1. hexagonal In3AuNi2Y3 (P-62m), (10-10)-oriented surface, slab thickness = 19.5 Å: r2SCAN E_surf 1.41 J/m2
2. trigonal AuPt2 (P-3m1), (0001)-oriented surface, slab thickness = 20.9 Å: PET-OMat-S (machine-learned potential) E_surf 1.33 J/m2
3. tetragonal CdKRbO2 (I4mm), (110)-oriented surface, slab thickness = 11.3 Å: HSE06 E_surf 0.14 J/m2
4. tetragonal Al4Sc5La (P4/mmm), (101)-oriented surface, slab thickness = 13.2 Å: HISS (remark: doubtful: it includes the strain energy of another functional's geometry) E_surf 1.43 J/m2
5. hexagonal InAuZr (P6_3/mmc), (11-20)-oriented surface, slab thickness = 7.2 Å: r2SCAN E_surf 1.35 J/m2
6. YBiO3 (R-3), (0001) surface, 14.8 Å film: MS1 (remark: doubtful: it includes the strain energy of another functional's geometry) E_surf 1.11 J/m2
7. cubic AlWTi2 (Fm-3m), (110)-oriented surface, slab thickness = 11.1 Å: PET-OMAD-S (machine-learned potential) E_surf 2.19 J/m2
8. trigonal Mo4W3Nb2 (P-3m1), (11-20)-oriented surface, slab thickness = 8.9 Å: PBEsol E_surf 3.16 J/m2
9. tetragonal CoGe2 (I4/mcm), (101)-oriented surface, slab thickness = 9.4 Å: r2SCAN E_surf 1.00 J/m2
10. tetragonal AlPtCa (P4/nmm), (100)-oriented surface, slab thickness = 6.3 Å: PBEsol E_surf 1.14 J/m2
11. tetragonal GaZnTiHf (I-4m2), (100)-oriented surface, slab thickness = 4.1 Å: r2SCAN+SOC E_surf 1.78 J/m2
12. tetragonal RuSrPF (P4/nmm), (100)-oriented surface, slab thickness = 10.0 Å: rev-vdW-DF2 (remark: doubtful: it includes the strain energy of another functional's geometry) E_surf 1.38 J/m2